Q: What does DD-PBE0 on HSE06 geometries give for the Ca_Si defect in 4H-carborundum (4H polytype, charge -1, spin 1/2, on the quasi-cubic site of Si, about Cs symmetry, nucleus: Si with 4 C at 1.87 to 1.89 Å, 3.21 Å from the atom with the most spin) (remark: rough, as it's sensitive to the k-mesh; the isotropic part lacks core polarization)?
A: The isotropic hyperfine constant a(²⁹Si) is -5.25 MHz and the b(²⁹Si) (A∥ = a + 2b) is -0.65 MHz.

Q: What does HISS give for the Cu_Si defect in sinoite (disilicon dinitride oxide) (net spin 3 μB at charge 0 and 2 μB at charge -1) (remark: a real capture probably passes through an excited state; from an extrapolated curve; such barriers missed their lab check, and real ones can be far lower)?
A: The classical thermal barrier for hole capture from the 1D configuration-coordinate model, starting charge state -1 is 0.20 eV.

Q: What does ωB97M-V/SMD//B3LYP-D4 give for the third intermediate in the aqueous cleavage of the Si-N bond of Si(CH3)(NH2)2-NHSiH3 (a cluster model of SiCN) by HF with H3PO4 (3 further explicit waters, etchant at 1 mol/L, its parts already together, associative path; at this point: adduct)?
A: The Wiberg index of the scissile Si–N bond to the leaving group is 0.44, the net atomic charge of the silicon centre from intrinsic atomic orbitals is 1.69 e and the leaving N atom charge (IAO) is -0.92 e.

Task: estimate the HSE result for amorphous indium-magnesium-zinc oxide with a cation ratio of In:Mg:Zn = 3:1:2 (remark: a learned potential made the glass; not checked against measurements).
Answer: mean effective mass of electrons 0.252 mₑ

Q: What does harmonic transition-state theory on RPBE//rev-vdW-DF2 give for the reaction Mo(N(CH3)2)4* → Mo(CH3NCH2)(N(CH3)2)3* + H* on Mo(321) precovered with 10.8 NH per nm² (1.67 nm² cell) (remark: may be too fast, as any rise to the separated fragments isn't counted)?
A: The log10 of the reactive sticking coefficient at 300 °C, neglecting site blocking by the layer is -20.8.

Q: What does r²SCAN give for elemental silicon in P6_3/mmc (hexagonal-diamond structure, in shear on (0001) along [1-100], other stresses relaxed) (remark: this method missed its lab check)?
A: The ideal shear strength τ_max (first peak of true stress vs. strain) is 10.3 GPa and the ratio of ideal shear strength to shear modulus is 0.190.

Q: What does r2SCAN+rVV10 give for an unsupported 6-cation-layer (111) slab cleaved from ferroelectric o-ZrO2 (Pca21) (polar axis c, with 1 × (OH⁻ added on the positive face and H⁺ added on the negative face), doped with 2 Gd for Zr and 1 O vacancy per 46 Å² cell, dopants in the outermost cation layer at the polarization's negative face) (remark: not checked against measurements; includes a lasting rearrangement of the host; sensitive to the arrangement of H)?
A: The Δ[E_vac(+P face) − E_vac(−P face)] on doping is 0.73 eV.

Q: What does rev-vdW-DF2 give for an ordered monolayer of the carboxylic acid C13H23F3O2 (R-COOH → RCOO* + H*, R = 12,12,12-trifluorododecyl, H* on a surface anion) on clean (101) facet of anatase-phase TiO2 (remark: this kind of calculation missed its lab check; at one density or more, protons moved, so the layer isn't quite the equation's product)?
A: The molecular areal density of lowest energy per molecule (candidates 2.58, 3.45 and 3.88) is 3.45 molecules/nm².